DFT results

rev-vdW-DF2 predicts that SiH(NMe2)3 adsorbed on bare Pt(111) (coverage 0.94 per nm², intact) (remark: at best metastable, as a reacted form is lower in r2SCAN+rVV10) has a min. d(H–Pt), adsorbate H to surface Pt of 1.68 Å.